Computed values

| Formula | Space group | System | Method | Remark | Initial-state In 3d binding-energy shift from the perfect crystal (mean over 2 atoms 2.6 Å from the defect's centre) [eV] | Initial-state In 3d binding-energy shift from the perfect crystal (one atom 2.9 Å from the defect's centre) [eV] | Initial-state In 3d binding-energy shift from the perfect crystal (one atom 3.5 Å from the defect's centre) [eV] | Initial-state In 3d binding-energy shift from the perfect crystal (one atom 4.2 Å from the defect's centre) [eV] |
|---|---|---|---|---|---|---|---|---|
| bixbyite In2O3 | Ia-3 | N on O's site next to Sn on In's site, charge 0, on the In site with 6 O at 2.18 Å | r2SCAN | such values missed their lab check, which had only other elements | -0.14 | -0.20 | 0.07 | 0.15 |